DFT results

La_Ca in CaLi2 (space group I41/amd) (on 1 of 8 sublattice sites) was studied in PBEsol, where its unit cell dimension a equals 6.083 angstrom, its cell length c equals 8.747 angstrom, its average distance from the dopant site to its 16 nearest neighbors equals 3.613 angstrom and its relative change in volume per atom equals -0.909 %.
Within LDA, Rb2N2O3S3 (space group Pm) (remark: doubtful: it includes the strain energy of another functional's geometry) is found to have a formation enthalpy of -0.70 eV atom⁻¹.